HISS run on ordered BeZn0.5Cd0.5Se2 (I-4, no. 82) finished: lowest optical-branch frequency at the BZ center (negative for an imaginary mode) = 78.08 cm-1
DFT (PBEsol) run on Nb (Fddd, no. 70), -0.75% equibiaxial strain in (010) finished: lowest optical-branch frequency at the BZ center (negative for an imaginary mode) = -34.91 cm-1
DFT (PBEsol) run on LiIO3 (P6_3, no. 173), P = 5 GPa finished: lowest optical-branch frequency at the BZ center (negative for an imaginary mode) = 150.4 cm-1, direction-averaged lattice contribution to the thermal conductivity at 300 K = 4.480 W/m-K, 300 K lattice thermal conductivity (LTC) transverse to the c axis = 4.191 W/m-K, c-axis lattice thermal conductivity at 300 K = 5.060 W/m-K, mean κ_lat of the monoisotopic crystal at T = 300 K = 4.488 W/m-K [lab value: LiIO3 (P63) at ambient pressure: thermal conductivity 1.27 W/(m K) (in the basal plane, 300 K), thermal conductivity 0.65 W/(m K) (along c, 300 K)]
hybrid DFT (HSE06) run on Pt3Ba (R-3m, no. 166), -3% uniaxial deformation along [11-20] finished: lowest optical-branch frequency at the BZ center (negative for an imaginary mode) = 24.25 cm-1